Calculated properties

r²SCAN predicts that MgZnSe$_{2}$ (P-4m2, No. 115) (+0.75% biaxial strain parallel to (001)) has a strain perpendicular to the (001) plane of -0.907 %. r²SCAN predicts that RhSn2 (I4/mcm) (+1% biaxial strain in the (001) plane) has a strain perpendicular to the (001) plane of -0.719 %. r²SCAN gives Hf$_{3}$TiPd$_{2}$ (P4mm, No. 99) (-0.8% biaxial strain parallel to (001)) a strain perpendicular to the (001) plane of 1.300 %. r²SCAN predicts that GaAl2BN4 (I-42m) (-3% biaxial strain in the (001) plane) has a strain perpendicular to the (001) plane of 2.752 %. r²SCAN gives chalcopyrite copper indium sulfide (-3% biaxial strain parallel to (001)) a strain perpendicular to the (001) plane of 3.898 %. r²SCAN predicts that Al$_{3}$PAs$_{2}$ (I-4m2, No. 119) (+1% biaxial strain parallel to (001)) has a strain perpendicular to the (001) plane of -0.976 %. r²SCAN predicts that MgZnO$_{2}$ (P4/nmm, No. 129) (-1% biaxial strain parallel to (001)) has a strain perpendicular to the (001) plane of 0.934 %. r²SCAN gives Ge$_{3}$Si$_{2}$C (I-4m2, No. 119) (-0.5% biaxial strain parallel to (001)) a strain perpendicular to the (001) plane of 0.355 %. r²SCAN predicts that K2BeGeTe4 (I-4) (+2% biaxial strain in the (001) plane) has a strain perpendicular to the (001) plane of -2.640 %. r²SCAN gives CaSnS$_{2}$ (P4/mmm, No. 123) (+3% biaxial strain parallel to (001)) a strain perpendicular to the (001) plane of -0.871 %. r²SCAN predicts that CuIn$_{2}$AsSe$_{2}$ (I-4m2, No. 119) (-1.5% biaxial strain parallel to (001)) has a strain perpendicular to the (001) plane of 1.882 %. HSE06 gives KCoO$_{2}$ (P4/nmm, No. 129) (+2% biaxial strain parallel to (001)) (remark: not the ground state) a strain perpendicular to the (001) plane of -1.588 %. r²SCAN gives NaLiSrSiO$_{4}$ (I-4, No. 82) (-1% biaxial strain parallel to (001)) a strain perpendicular to the (001) plane of 1.278 %. r²SCAN gives Al$_{4}$PAs$_{3}$ (P-4m2, No. 115) (+3% biaxial strain parallel to (001)) a strain perpendicular to the (001) plane of -2.980 %. r²SCAN predicts that Rb4SSe (P4/mmm) (-1% biaxial strain in the (001) plane) has a strain perpendicular to the (001) plane of 0.777 %. r²SCAN predicts that Rb$_{2}$CdF$_{4}$ (I4/mmm, No. 139) (+1.6% biaxial strain parallel to (001)) has a strain perpendicular to the (001) plane of -1.051 %. r²SCAN gives Mg$_{2}$CdZn$_{2}$S$_{5}$ (I-4m2, No. 119) (+1.5% biaxial strain parallel to (001)) a strain perpendicular to the (001) plane of -1.989 %. HSE06 gives Cu$_{2}$MnSiSe$_{4}$ (I-42m, No. 121) (+1.6% biaxial strain parallel to (001)) a strain perpendicular to the (001) plane of -2.055 %. r²SCAN gives WMoSn (I4/mmm, No. 139) (-0.5% biaxial strain parallel to (001)) a strain perpendicular to the (001) plane of 0.387 %. r²SCAN gives Na$_{2}$HgSe$_{2}$ (I4/mmm, No. 139) (-1.6% biaxial strain parallel to (001)) a strain perpendicular to the (001) plane of 0.299 %. r²SCAN predicts that Si5C (I-4m2) (+2.25% biaxial strain in the (001) plane) has a strain perpendicular to the (001) plane of -1.552 %. r²SCAN predicts that Ni2AuGa (P4/mmm) (-2.4% biaxial strain in the (001) plane) has a strain perpendicular to the (001) plane of 3.079 %. r²SCAN predicts that Hf$_{4}$RhIn (P4/mmm, No. 123) (-1.2% biaxial strain parallel to (001)) has a strain perpendicular to the (001) plane of 1.897 %. HSE06 predicts that InAlSb2 (P-4m2) (-0.8% biaxial strain in the (001) plane) has a strain perpendicular to the (001) plane of 0.780 %. r²SCAN gives Si$_{4}$C$_{3}$Ge (Pmm2, No. 25) (-1% biaxial strain parallel to (001)) a strain perpendicular to the (001) plane of 0.731 %. PBEsol gives CoPd$_{3}$ (P4/mmm, No. 123) (+1% biaxial strain parallel to (001)) a strain perpendicular to the (001) plane of -1.300 %. r²SCAN predicts that theta-manganese mononitride (+0.8% biaxial strain parallel to (001)) has a strain perpendicular to the (001) plane of -0.392 %. r²SCAN predicts that magnesium boron nitride (P4/mmm, No. 123) (-2% biaxial strain parallel to (001)) has a strain perpendicular to the (001) plane of 0.757 %. r²SCAN gives Mg3ZnO4 (P4/nmm) (-2.25% biaxial strain in the (001) plane) a strain perpendicular to the (001) plane of 1.786 %. r²SCAN predicts that Zn$_{2}$Cu (P4/nmm, No. 129) (-1.2% biaxial strain parallel to (001)) has a strain perpendicular to the (001) plane of 1.970 %. HSE06 gives Ag$_{2}$Cu$_{2}$TiTe$_{4}$ (I-42m, No. 121) (-1.5% biaxial strain parallel to (001)) a strain perpendicular to the (001) plane of 1.500 %. r²SCAN gives CaAuF$_{5}$ (P-1, No. 2) (-1% biaxial strain parallel to (001)) a strain perpendicular to the (001) plane of 0.718 %.